Computed values

When Ni(PF3)4_ad on the NiAl(110) facet terminated by both Al and Ni and already bearing PF3 at a surface density of 1.8 nm⁻² (surface cell area 1.64 nm²) is calculated with rev-vdW-DF2 (remark: this method missed its lab check on clean surfaces), the energy of adsorption (negative = exothermic) is -0.57 eV and the adsorption energy relative to that on the clean surface (positive = destabilized) is -0.12 eV.
When the etch step *InCl2 + Cl2(g) → *InCl2-Cl + Cl (on 1 P), where Cl is shared with In (Cl2 splitting its Cl-Cl bond; once the site has reacted with 2 Cl2) on InP(110) at zero adsorbate coverage (1.47 nm² surface cell) is calculated with r2SCAN+rVV10 (remark: the reference surface relaxed to a lower form), the zero-point energy correction to the reaction energy, from separated reactants to product is 0.03 eV.